| Compound | System | Method | Remark | Transition level above valence band of In0.5Ga0.5As (-1/-2) [eV] |
|---|---|---|---|---|
| Ga replacing As near the interface between an Al2O3 overlayer and cation-terminated In0.5Ga0.5As(001) | 4.7 Å in from the Al2O3-covered, cation-terminated bottom (001) surface of In0.5Ga0.5As, interface 2, site coordinated to 2 Ga and 2 In | HISS | one site in one model; one charge is only metastable; the same calculation in HSE06 missed its lab check | 0.88 |